{"compound": "film of crystalline Ta3NbC4 on a-Al2O3, with 7 O/nm² at the interface", "method": "r2SCAN", "remark": "a learned potential made the glass", "work function of the parted electrode [eV]": 5.018}
{"compound": "AlPb on amorphous Al2O3", "method": "r2SCAN", "remark": "a learned potential made the glass", "work function of the parted electrode [eV]": 3.983, "unrelaxed work of separation [J/m²]": 0.763}
{"compound": "film of crystalline Ti3AlC4 on a-HfO2, with 7 O/nm² at the interface", "method": "r2SCAN", "remark": "a learned potential made the glass", "work function of the parted electrode [eV]": 5.609}
{"compound": "largely disordered BeTa on amorphous ZrO2", "method": "r2SCAN", "remark": "a learned potential made the glass", "work function of the parted electrode [eV]": 4.012, "unrelaxed work of separation [J/m²]": 3.984}
{"compound": "film of PtW on a-HfO2", "method": "r2SCAN", "remark": "a learned potential made the glass", "work function of the parted electrode [eV]": 4.687, "unrelaxed work of separation [J/m²]": 2.374}
{"compound": "film of CrRh on a-HfO2", "method": "r2SCAN", "remark": "a learned potential made the glass", "work function of the parted electrode [eV]": 4.270, "unrelaxed work of separation [J/m²]": 2.489}
{"compound": "film of W3Os on a-HfO2", "method": "r2SCAN", "remark": "a learned potential made the glass", "work function of the parted electrode [eV]": 4.361, "unrelaxed work of separation [J/m²]": 2.950}
{"compound": "film of crystalline Ir3Ag on a-HfSiO4, with 2 O/nm² at the interface", "method": "r2SCAN", "remark": "a learned potential made the glass", "work function of the parted electrode [eV]": 5.440, "unrelaxed work of separation [J/m²]": 0.946}
{"compound": "film of crystalline Nb3WC4 on a-Al2O3, with 2 O/nm² at the interface", "method": "r2SCAN", "remark": "a learned potential made the glass", "work function of the parted electrode [eV]": 5.390, "unrelaxed work of separation [J/m²]": 2.156}
{"compound": "film of crystalline W3Tc on a-Al2O3, with 4.5 O/nm² at the interface", "method": "r2SCAN", "remark": "a learned potential made the glass", "work function of the parted electrode [eV]": 5.287, "unrelaxed work of separation [J/m²]": 2.355}
{"compound": "film of crystalline Ni3Ta on a-ZrO2", "method": "r2SCAN", "remark": "a learned potential made the glass", "work function of the parted electrode [eV]": 4.414, "unrelaxed work of separation [J/m²]": 2.969}
{"compound": "film of crystalline W3TaC4 on a-Al2O3, with 4.5 O/nm² at the interface", "method": "r2SCAN", "remark": "a learned potential made the glass", "work function of the parted electrode [eV]": 5.205}
{"compound": "film of crystalline RuTa on a-ZrO2", "method": "r2SCAN", "remark": "a learned potential made the glass", "work function of the parted electrode [eV]": 4.261, "unrelaxed work of separation [J/m²]": 3.716}
{"compound": "crystalline Zr3ScC4 on amorphous HfO2 with 7 O/nm² between them", "method": "r2SCAN", "remark": "a learned potential made the glass", "work function of the parted electrode [eV]": 5.186}
{"compound": "film of La3Zr on a-Al2O3", "method": "r2SCAN", "remark": "a learned potential made the glass", "work function of the parted electrode [eV]": 2.724}
{"compound": "film of Tc3Ru on a-Al2O3", "method": "r2SCAN", "remark": "a learned potential made the glass", "work function of the parted electrode [eV]": 4.247, "unrelaxed work of separation [J/m²]": 1.902}
{"compound": "film of crystalline IrRu on a-Al2O3", "method": "r2SCAN", "remark": "a learned potential made the glass", "work function of the parted electrode [eV]": 5.312, "unrelaxed work of separation [J/m²]": 1.388}
{"compound": "film of BiRe on a-HfO2", "method": "r2SCAN", "remark": "a learned potential made the glass", "work function of the parted electrode [eV]": 3.983, "unrelaxed work of separation [J/m²]": 0.189}
{"compound": "film of crystalline W3VC4 on a-Al2O3, with 2 O/nm² at the interface", "method": "r2SCAN", "remark": "a learned potential made the glass", "work function of the parted electrode [eV]": 5.070, "unrelaxed work of separation [J/m²]": 1.718}
{"compound": "film of NbY on a-ZrO2", "method": "r2SCAN", "remark": "a learned potential made the glass", "work function of the parted electrode [eV]": 3.098, "unrelaxed work of separation [J/m²]": 4.156}
{"compound": "film of crystalline Cu on a-HfO2, with 2 O/nm² at the interface", "method": "r2SCAN", "remark": "a learned potential made the glass", "work function of the parted electrode [eV]": 5.826, "unrelaxed work of separation [J/m²]": 1.962}
{"compound": "film of largely disordered Ba3Ir on a-HfO2", "method": "r2SCAN", "remark": "a learned potential made the glass", "work function of the parted electrode [eV]": 2.381, "unrelaxed work of separation [J/m²]": 2.532}
{"compound": "film of crystalline NiOs on a-HfO2, with 2 O/nm² at the interface", "method": "r2SCAN", "remark": "a learned potential made the glass", "work function of the parted electrode [eV]": 5.754, "unrelaxed work of separation [J/m²]": 2.064}
{"compound": "film of crystalline V on a-ZrO2, with 4.5 O/nm² at the interface", "method": "r2SCAN", "remark": "a learned potential made the glass", "work function of the parted electrode [eV]": 4.851, "unrelaxed work of separation [J/m²]": 3.739}
{"compound": "crystalline NbPt on amorphous HfO2", "method": "r2SCAN", "remark": "a learned potential made the glass", "work function of the parted electrode [eV]": 4.484, "unrelaxed work of separation [J/m²]": 3.556}
{"compound": "film of crystalline Ti3WC4 on a-Al2O3, with 4.5 O/nm² at the interface", "method": "r2SCAN", "remark": "a learned potential made the glass", "work function of the parted electrode [eV]": 4.850}
{"compound": "film of crystalline CdMo on a-Al2O3", "method": "r2SCAN", "remark": "a learned potential made the glass", "work function of the parted electrode [eV]": 3.887, "unrelaxed work of separation [J/m²]": 1.354}
{"compound": "film of Ta3Ti on a-Al2O3", "method": "r2SCAN", "remark": "a learned potential made the glass", "work function of the parted electrode [eV]": 3.649, "unrelaxed work of separation [J/m²]": 3.473}
{"compound": "film of crystalline V on a-ZrO2", "method": "r2SCAN", "remark": "a learned potential made the glass", "work function of the parted electrode [eV]": 4.679, "unrelaxed work of separation [J/m²]": 4.130}
{"compound": "film of crystalline Os3Cu on a-ZrO2, with 7 O/nm² at the interface", "method": "r2SCAN", "remark": "a learned potential made the glass", "work function of the parted electrode [eV]": 6.178, "unrelaxed work of separation [J/m²]": 1.657}
{"compound": "film of crystalline NbZr on a-ZrO2", "method": "r2SCAN", "remark": "a learned potential made the glass", "work function of the parted electrode [eV]": 3.353, "unrelaxed work of separation [J/m²]": 3.640}
{"compound": "film of Zr3Ir on a-HfO2", "method": "r2SCAN", "remark": "a learned potential made the glass", "work function of the parted electrode [eV]": 3.413, "unrelaxed work of separation [J/m²]": 3.608}